Q: What does transition-state theory on rev-vdW-DF2//r2SCAN+rVV10 give for the reaction O-Zr(C5H5)(NMe2)2* + O3 → O-Zr(NMe2)2(C5H5O3)* (oxidant's insertion; following O-H* + ZrCp(NMe2)3 → O-Zr(C5H5)(NMe2)2* + HNMe2; the grafted Zr is bonded to one O of the surface) on SiO<sub>2</sub>(101) surface (α-cristobalite) bearing 4.9 OH/nm² as single silanols (in-plane supercell area 1.63 nm²) (remark: not checked against measurements; one determinant describes ozone poorly)?
A: The log10(rate/s⁻¹) per free site from the gas at 1 Torr, 100 °C is 3.0, the log10(rate/s⁻¹) per free site from the gas at 1 Torr, 200 °C is 2.6, the log10(rate/s⁻¹) per free site from the gas at 1 Torr, 300 °C is 2.3 and the log10(rate/s⁻¹) per free site from the gas at 1 Torr, 400 °C is 2.2.

Q: What does transition-state theory on r2SCAN+rVV10 give for the reaction SnH4(g) + H* → SnH3* + H2(g) (exchange with a surface group; the two bonds swap partners) at a surface Si atom that is rebonded to a step on H-covered Si(001)-2×1 with rebonded SB steps (4.73 nm² cell) (remark: not checked against measurements; a lower path may exist)?
A: The log10(rate/s⁻¹) per free site from the gas at 1 Torr, 400 °C is -12.2, the log10(rate/s⁻¹) per free site from the gas at 1 Torr, 600 °C is -8.5, the log10(rate/s⁻¹) per free site from the gas at 1 Torr, 800 °C is -6.2, the log10(rate/s⁻¹) per free site from the gas at 1 Torr, 1000 °C is -4.6, the log10 k (s⁻¹) for barrier crossing from the adsorbed state, 400 °C is -4.4 and the log10 k (s⁻¹) for barrier crossing from the adsorbed state, 600 °C is -0.5.

Q: What does transition-state theory on rev-vdW-DF2//r2SCAN+rVV10 give for the reaction SiH4(g) + H* → SiH3* + H2(g) (exchange with a surface group; the molecule's Si atom gives one of its own H atoms to the leaving group, and takes the surface's) at a surface Si atom on Si(001)-(2×1):H with a single Ge atom directly beneath the reaction site (in-plane supercell area 2.36 nm²) (remark: not checked against measurements; a lower path may exist)?
A: The log10(rate/s⁻¹) per free site from the gas at 1 Torr, 400 °C is -10.2, the log10(rate/s⁻¹) per free site from the gas at 1 Torr, 600 °C is -6.5, the log10(rate/s⁻¹) per free site from the gas at 1 Torr, 800 °C is -4.1 and the log10(rate/s⁻¹) per free site from the gas at 1 Torr, 1000 °C is -2.5.